DFT results

- Nd2MgPd2 (P4/mbm): r2SCAN crystal density 7.30 g/cm³, decomposition energy ΔEd (compound minus competing phases) 3 meV atom⁻¹, density of states at the Fermi level 0.65 per eV per atom
- InAlN₂ (Cm): r2SCAN+rVV10 crystal density 5.57 g/cm³, decomposition energy ΔEd (compound minus competing phases) 22 meV atom⁻¹, cohesive energy 4.89 eV/atom
- Al₅Si₄C₄N₅ (Cmc2₁): r2SCAN+rVV10 crystal density 3.26 g/cm³, decomposition energy ΔEd (compound minus competing phases) 18 meV atom⁻¹, cohesive energy 6.21 eV/atom
- ZrV₁₇B₃₆ (P6/mmm): r2SCAN crystal density 5.23 g/cm³, decomposition energy ΔEd (compound minus competing phases) 25 meV atom⁻¹, cohesive energy 6.45 eV/atom, density of states at the Fermi level 0.40 per eV per atom
- MnNi₃Pt₄ (I4/mmm): r2SCAN crystal density 15.55 g/cm³, decomposition energy ΔEd (compound minus competing phases) 16 meV atom⁻¹, cohesive energy 5.27 eV/atom, density of states at the Fermi level 0.82 per eV per atom
- ScMg₂BTe (P4/mmm): r2SCAN+rVV10 crystal density 3.93 g/cm³, decomposition energy ΔEd (compound minus competing phases) 349 meV atom⁻¹, cohesive energy 3.74 eV/atom, density of states at the Fermi level 0.24 per eV per atom
- Cs₂TcO₃F₃ (P6₃mc): r2SCAN+rVV10 crystal density 4.57 g/cm³, cohesive energy 4.52 eV/atom
- Fe₆O₇ (C2): r2SCAN+U+rVV10 crystal density 5.29 g/cm³